Calculated properties

compound  symmetry  case  functional  remark  result
rhombohedral Ba1 Sr1 Zn2  R3m  neutral vacancy on the Zn sublattice (site 1 of 2), 28-atom cell  DFT-PBEsol  -  electronic density of states near the Fermi level (within about 0.4 eV) 0.979 states/eV per atom
hexagonal Al3 Nb2 Pd1(10-10)  P6_3/mmc  9.0 Å film  DFT-r2SCAN  -  electron work function 4.07 eV
PbSnSTe  P-1  neutral S-on-Sn antisite, 32-atom cell, from the pure elements  DFT-PBEsol  -  formation energy 1.68 eV
tetragonal Al4 Eu1 Ir1 Si2  P4/mmm  Rh atom occupying an Ir lattice site, 1 in 4  DFT-r2SCAN  -  electronic density of states near the Fermi level (within about 0.4 eV) 0.440 states/eV per atom; spin polarisation in the vicinity of the Fermi level 48.58 %; net spin magnetic moment per cell 27.35 μB; highest spin magnetic moment among all atomic sites 6.826 μB
rhombohedral As1 Bi1 Se3  R3m  -  DFT-r2SCAN  doubtful: it includes the strain energy of another functional's geometry  ΔHf -0.22 eV/atom
Ti4CrGa3  I4/mmm  (100) surface, 4.3 Å film  DFT-PBEsol  -  electronic density of states near the Fermi level (within about 0.2 eV) 1.256 states/eV per atom
monoclinic Ga1 Sc4 Se1 Te2  P2/m  neutral vacancy on the Te sublattice (site 1 of 2), 32-atom cell, from the pure elements  r2SCAN+SOC  doubtful: it includes the strain energy of another functional's geometry  formation energy 3.79 eV
1T-TiSe2  P-3m1  Lu substituting for Ti, 25% Lu  LDA (VWN)  -  electronic density of states near the Fermi level (within about 0.4 eV) 0.302 states/eV per atom